Relaxed structures from a DFT study of atomic Cl adsorbed on Ru/Si-terminated CsCl-type RuSi(110) precovered with 13.4 O per nm²

They can include metastable forms and reference structures, such as a clean host or a free molecule. Learned potentials proposed many of the starting structures, and made any amorphous part.

A slab (ClO13Ru32Si32), relaxed in rev-vdW-DF2 with the first 32 atoms held:
78
Lattice="10.1525 0 0 -3.3842 9.5719 0 0 0 22.5" pbc="T T F"
Ru 0.846 1.196 6
Si 3.384 1.196 6
Ru 5.922 1.196 6
Si 8.46 1.196 6
Si 0 3.59 6
Ru 2.538 3.59 6
Si 5.076 3.59 6
Ru 7.614 3.59 6
Ru -0.846 5.982 6
Si 1.692 5.982 6
Ru 4.23 5.982 6
Si 6.768 5.982 6
Si -1.692 8.375 6
Ru 0.846 8.375 6
Si 3.384 8.375 6
Ru 5.922 8.375 6
Si 0 0 8.072
Ru 2.538 0 8.072
Si 5.076 0 8.072
Ru 7.614 0 8.072
Ru -0.846 2.393 8.072
Si 1.692 2.393 8.072
Ru 4.23 2.393 8.072
Si 6.768 2.393 8.072
Si -1.692 4.786 8.072
Ru 0.846 4.786 8.072
Si 3.384 4.786 8.072
Ru 5.922 4.786 8.072
Ru -2.538 7.179 8.072
Si 0 7.179 8.072
Ru 2.538 7.179 8.072
Si 5.076 7.179 8.072
Ru 0.878 1.185 10.018
Ru 5.938 1.224 10.035
Ru 2.531 3.583 10.046
Ru 7.624 3.631 10.05
Ru -0.866 5.965 10.027
Ru 4.222 5.966 10.041
Ru 5.948 8.369 10.045
Si 3.405 1.189 10.114
Si 8.502 1.203 10.115
Si 5.081 3.603 10.078
Si 6.719 6.036 10.103
Si -1.694 8.375 10.126
Ru 0.842 8.358 10.059
Si 3.426 8.355 10.131
Si 0.075 3.586 10.165
Si 1.703 5.975 10.197
Ru 9.29 2.418 12.033
Ru 2.571 0.029 12.103
Ru 7.644 0.18 12.117
Ru 4.259 2.424 12.124
Ru 5.937 4.734 12.054
Ru 0.679 4.936 12.131
Ru -2.405 7.085 12.088
Ru 2.464 7.233 12.168
Si 8.411 4.616 12.264
O 2.519 1.864 13.038
Si 6.767 2.317 12.982
Si 0.299 7.594 13.029
O 4.241 4.208 13.074
O 6.058 6.479 13.132
O -2.462 8.894 13.079
O 2.686 9.013 13.074
Si 1.186 2.828 13.218
Si 9.686 0.201 13.313
Si 2.939 5.218 13.323
Si 4.86 0.502 13.433
O 7.527 3.722 13.598
O -0.65 6.411 13.62
O 0.138 1.661 14.007
O 1.85 4.15 14.124
O 0.394 9.002 14.116
O 5.703 1.72 14.226
O 3.665 6.468 14.251
O 5.394 8.741 14.321
Si 5.207 7.091 14.384
Cl 5.917 6.482 16.184

A slab (ClO13Ru32Si32), relaxed in rev-vdW-DF2 with the first 32 atoms held:
78
Lattice="10.1525 0 0 -3.3842 9.5719 0 0 0 22.5" pbc="T T F"
Ru 0.846 1.196 6
Si 3.384 1.196 6
Ru 5.922 1.196 6
Si 8.46 1.196 6
Si 0 3.59 6
Ru 2.538 3.59 6
Si 5.076 3.59 6
Ru 7.614 3.59 6
Ru -0.846 5.982 6
Si 1.692 5.982 6
Ru 4.23 5.982 6
Si 6.768 5.982 6
Si -1.692 8.375 6
Ru 0.846 8.375 6
Si 3.384 8.375 6
Ru 5.922 8.375 6
Si 0 0 8.072
Ru 2.538 0 8.072
Si 5.076 0 8.072
Ru 7.614 0 8.072
Ru -0.846 2.393 8.072
Si 1.692 2.393 8.072
Ru 4.23 2.393 8.072
Si 6.768 2.393 8.072
Si -1.692 4.786 8.072
Ru 0.846 4.786 8.072
Si 3.384 4.786 8.072
Ru 5.922 4.786 8.072
Ru -2.538 7.179 8.072
Si 0 7.179 8.072
Ru 2.538 7.179 8.072
Si 5.076 7.179 8.072
Ru 5.936 1.186 10.048
Ru 2.542 3.574 10.034
Ru 7.641 3.603 10.019
Ru -0.851 5.994 10.037
Ru 0.844 8.362 10.03
Ru 5.919 8.376 10.02
Ru 0.823 1.18 10.056
Si 3.368 1.173 10.101
Si 8.415 1.214 10.116
Si 0.002 3.6 10.109
Si 5.129 3.58 10.11
Si 1.692 5.984 10.111
Ru 4.247 6.006 10.065
Si 3.371 8.413 10.114
Si 6.809 5.994 10.215
Si -1.693 8.336 10.205
Ru 2.522 0.065 12.099
Ru 4.286 2.312 12.068
Ru -0.826 2.433 12.056
Ru 0.922 4.747 12.13
Ru 5.887 4.737 12.096
Ru 2.55 7.17 12.06
Ru 7.325 7.392 12.225
Ru 4.484 9.433 12.155
Si 0.219 0.317 12.632
Si 4.893 6.824 12.589
O 0.842 6.595 13.045
O 7.725 1.715 13.111
O 4.287 4.003 13.11
O -0.853 4.235 13.053
O 2.667 1.793 13.191
Si 7.957 5.19 13.231
Si -0.485 7.566 13.217
O 2.765 8.898 13.151
Si 4.883 0.363 13.355
Si 2.919 4.846 13.546
Si 1.446 2.831 13.581
O 0.291 1.638 13.912
O 3.681 6.316 13.876
O 0.299 8.917 14.026
O 6.96 4.052 14.11
O -1.533 6.533 14.126
O 5.467 1.579 14.38
Si 6.916 2.393 14.355
O 2.185 3.86 14.716
Cl 7.767 2.098 16.175

A slab (ClO13Ru32Si32), relaxed in rev-vdW-DF2 with the first 32 atoms held:
78
Lattice="10.1525 0 0 -3.3842 9.5719 0 0 0 22.5" pbc="T T F"
Ru 0.846 1.196 6
Si 3.384 1.196 6
Ru 5.922 1.196 6
Si 8.46 1.196 6
Si 0 3.59 6
Ru 2.538 3.59 6
Si 5.076 3.59 6
Ru 7.614 3.59 6
Ru -0.846 5.982 6
Si 1.692 5.982 6
Ru 4.23 5.982 6
Si 6.768 5.982 6
Si -1.692 8.375 6
Ru 0.846 8.375 6
Si 3.384 8.375 6
Ru 5.922 8.375 6
Si 0 0 8.072
Ru 2.538 0 8.072
Si 5.076 0 8.072
Ru 7.614 0 8.072
Ru -0.846 2.393 8.072
Si 1.692 2.393 8.072
Ru 4.23 2.393 8.072
Si 6.768 2.393 8.072
Si -1.692 4.786 8.072
Ru 0.846 4.786 8.072
Si 3.384 4.786 8.072
Ru 5.922 4.786 8.072
Ru -2.538 7.179 8.072
Si 0 7.179 8.072
Ru 2.538 7.179 8.072
Si 5.076 7.179 8.072
Ru 0.813 1.187 10.038
Ru 5.918 1.2 10.049
Ru 2.549 3.602 10.04
Ru 7.618 3.592 10.046
Ru -0.817 5.95 10.02
Ru 0.831 8.381 10.023
Si 8.431 1.212 10.1
Si -0.01 3.569 10.143
Ru 4.239 5.933 10.068
Ru 5.878 8.329 10.05
Si 3.357 8.433 10.086
Si 3.362 1.219 10.179
Si 5.126 3.573 10.156
Si 1.628 6.034 10.207
Si 6.821 5.955 10.171
Si -1.648 8.37 10.153
Si 3.057 4.973 12.006
Ru -2.472 7.22 12.032
Ru 2.491 0.048 12.078
Ru 7.657 0.044 12.098
Ru 9.246 2.349 12.117
Ru 2.804 7.345 12.105
Ru 4.315 2.397 12.173
Ru 0.774 4.586 12.155
Ru 5.827 4.91 12.173
Si 5.311 7.324 12.286
Si 0.166 0.111 12.777
O 1.026 6.577 13.007
O -1.019 4.126 13.087
O 4.092 4.298 13.118
O 7.635 1.773 13.16
O 2.678 1.757 13.299
Si 7.891 5.14 13.283
O 2.698 8.994 13.272
Si 1.265 2.532 13.546
O 5.975 8.457 13.518
Si 4.819 0.455 13.592
Si 6.231 2.562 13.632
O 0.254 1.288 14.039
O -1.461 6.536 13.981
O 0.206 8.894 14.021
O 1.325 3.971 14.197
O 6.787 4.089 14.168
Si 0.084 7.211 14.162
O 5.535 1.488 14.743
Cl 0.64 6.806 16.067

A slab (O13Ru32Si32), relaxed in rev-vdW-DF2 with the first 32 atoms held:
77
Lattice="10.1525 0 0 -3.3842 9.5719 0 0 0 22.5" pbc="T T F"
Ru 0.846 1.196 6
Si 3.384 1.196 6
Ru 5.922 1.196 6
Si 8.46 1.196 6
Si 0 3.59 6
Ru 2.538 3.59 6
Si 5.076 3.59 6
Ru 7.614 3.59 6
Ru -0.846 5.982 6
Si 1.692 5.982 6
Ru 4.23 5.982 6
Si 6.768 5.982 6
Si -1.692 8.375 6
Ru 0.846 8.375 6
Si 3.384 8.375 6
Ru 5.922 8.375 6
Si 0 0 8.072
Ru 2.538 0 8.072
Si 5.076 0 8.072
Ru 7.614 0 8.072
Ru -0.846 2.393 8.072
Si 1.692 2.393 8.072
Ru 4.23 2.393 8.072
Si 6.768 2.393 8.072
Si -1.692 4.786 8.072
Ru 0.846 4.786 8.072
Si 3.384 4.786 8.072
Ru 5.922 4.786 8.072
Ru -2.538 7.179 8.072
Si 0 7.179 8.072
Ru 2.538 7.179 8.072
Si 5.076 7.179 8.072
Ru 0.817 1.191 10.034
Ru 5.915 1.2 10.049
Ru 2.543 3.606 10.043
Ru 7.617 3.592 10.044
Ru -0.818 5.95 10.021
Ru 5.875 8.328 10.042
Ru 0.827 8.38 10.026
Si 8.431 1.21 10.098
Si -0.015 3.57 10.148
Ru 4.234 5.929 10.07
Si 3.356 8.436 10.086
Si 3.36 1.222 10.177
Si 5.125 3.573 10.157
Si 1.622 6.04 10.218
Si 6.81 5.954 10.17
Si -1.652 8.375 10.156
Si 3.052 4.976 12.017
Ru -2.471 7.205 12.023
Ru 2.505 0.046 12.08
Ru 7.665 0.038 12.091
Ru 9.246 2.336 12.107
Ru 2.797 7.342 12.098
Ru 4.31 2.402 12.173
Ru 0.769 4.589 12.16
Ru 5.825 4.897 12.166
Si 5.313 7.322 12.284
Si 0.174 0.093 12.78
O 1.034 6.57 13.022
O -1.031 4.108 13.072
O 4.088 4.297 13.125
O 7.633 1.766 13.156
O 2.666 1.767 13.278
Si 7.887 5.124 13.312
O 2.706 8.994 13.261
Si 1.252 2.533 13.541
O 5.964 8.455 13.52
Si 4.814 0.434 13.593
Si 6.233 2.556 13.62
O 0.249 1.282 14.03
O -1.488 6.505 13.989
O 0.212 8.895 14.026
O 1.31 3.967 14.205
O 6.779 4.074 14.173
Si 0.12 7.161 14.284
O 5.525 1.49 14.725
